Computed values

Compound & Symmetry & System & Functional & Remark & Result & experiment \\
\hline
monoclinic BiVO$_4$ & C2/c & - & SevenNet-l3i5 (machine-learned potential) & without LO-TO splitting & highest optical phonon frequency at Γ 776 cm^-1 & highest zone-centre phonon = 820 cm⁻¹ (powder, symmetric V-O stretching, Raman-active modes only, Raman spectroscopy) \\
dolomite-type MgSrC$_2$O$_6$ & - & - & r2SCAN & - & static ε$_r$ 8.8 & - \\
Hf2SnSSe5 & P3m1 & +0.8% uniaxial strain along [11-20] & rev-vdW-DF2 & - & calculated band gap E$_g$ 0.36 eV & - \\
AgCaSiGe$_2$ & I4mm & - & PBEsol & - & lowest optical phonon frequency at Γ (imaginary shown as negative) 81.48 cm^-1; phonon-induced electrical resistivity parallel to the basal plane at 300 K 19.68 uOhm cm; phonon-induced electrical resistivity in the c direction at 300 K 117.9 uOhm cm; dimensionless electron–phonon coupling λ$_{el}$-ph 0.751; conduction-electron mean free path at 300 K 7.839 nm & - \\
AuO & P4$_2$/mmc & - & BLYP & without LO-TO splitting & highest optical phonon frequency at Γ 386 cm^-1 & - \\
AlBP$_2$ & P$\bar{4}$m2 & - & r2SCAN+D3(BJ)-ATM & - & calculated band gap E$_g$ 0.82 eV & - \\
Al$_2$GaB$_2$As$_5$ & R3m & - & LDA & doubtful: the gap is so narrow that the bands may be inverted & hole eff. mass (directional harmonic avg.) 0.199 m_e & - \\
Pb₂SSeSn₂Te₂ & No. 6 & - & r2SCAN & - & heat of formation -0.45 eV/atom & - \\
PtVO$_4$ & I4$_1$md & - & r2SCAN & not the ground state & average volume per atom 10.3 A^3/atom & - \\
AuLi$_4$Br$_5$ & R3m & - & PET-OMat-S (machine-learned potential) & without LO-TO splitting & highest optical phonon frequency at Γ 347 cm^-1 & - \\
Pb$_3$CdS$_3$Se & R3m & - & r2SCAN & - & calculated direct gap E$_g$,dir 0.959 eV & - \\
Zn$_4$FeMn & P4/mmm & under uniaxial strain of +0.8% in the [100] direction & PBEsol & - & average volume per atom 12.8 A^3/atom & - \\